Simulation summary

When trigonal Al2 As6 Ga3 In1 [P31m] ((0001) biaxial strain, ε = -0.8%) is calculated with PBEsol, the electron effective mass m* is 0.05 m0.
When orthorhombic Hf1 O6 Sr2 Ti1 [Amm2] ((001) biaxial strain, ε = -2%) is calculated with PBEsol (remark: doubtful), the electron effective mass m* is 2.22 m0.